DD-r2SCAN predicts that an Y atom occupying a La lattice site adjacent to a Zr atom occupying a La lattice site in hexagonal lanthanum(III) oxide (in its lowest form at each charge) (remark: not checked against measurements) has a relaxation volume of the defect with charge -1, electron chemical potential at the VBM of -6.8 Å3, a relaxation volume for q = -1, E$_{F}$ at the CBM of -7.3 Å3, a change in formation energy per unit tensile biaxial strain in the (001) plane for charge state -1 with the Fermi level at the valence band maximum of 125 meV/%, a strain derivative of the defect formation energy for uniaxial stress along [100] (tensile strain positive), charge state -1, E$_{F}$ at the VBM, minimum over defect orientations of -46 meV/% and an upper limit over orientations of the formation energy vs. tensile strain slope, uniaxial stress along [100], charge -1, Fermi energy at the valence band edge of 59 meV/%.
r2SCAN predicts that C on Si's site next to C on Si's site in 3C-SiC [F-43m] (in its lowest form at each charge) (remark: not checked against measurements) has a min eig(P$_{ij}$), elastic dipole tensor, q = +1, E$_{F}$ − E$_{VBM}$ = 0 (positive for expansion) of -28.1 eV, an intermediate principal value of the elastic dipole tensor (positive = expansive) for charge state +1, Fermi level at the VBM of -27.2 eV and an elastic dipole tensor, max. principal value (q = +1, E$_{F}$ at VBM, > 0 for expansion) of -10.2 eV.